First-principles data

Rb2K2CdBi2 in R-3m, No. 166 | DFT-LDA | calculated lowest direct bandgap: 0.384 eV
AgCuHgSnTe4 in I-4, No. 82, P = 6 GPa | HSE | calculated lowest direct bandgap: 0.522 eV
A-type yttrium(III) oxide | M06-SX | calculated lowest direct bandgap: 6.348 eV; vs observed: Y2O3 (Ia-3): band gap = 5.6 eV (approximate value)
Y2W2O9 in P-1, No. 2 | r2SCANh | calculated lowest direct bandgap: 4.218 eV